Mg1 Mn1 O1 S1 (Cm, monoclinic), uniaxial strain ε = +2.4% along [100] by PBE => total magnetic moment per atom 0.00 μB per atom
C1 Hf1 N1 Nb1 (R3m, rhombohedral) by r2SCAN+D3(BJ) => D(E) averaged from about 0.4 eV below to about 0.4 eV above EF 0.315 states/eV per atom
alpha-tin monoxide, biaxially strained by +3.6% in the (001) plane, cell otherwise fixed by PBE+D3 (remark: without LO-TO splitting) => highest optical phonon frequency at Γ 364 cm-1
ordered Pd2Ge0.5Si0.5 (Pmmn, orthorhombic), at 2 GPa by r²SCAN => atomic volume 14.4 Å3/atom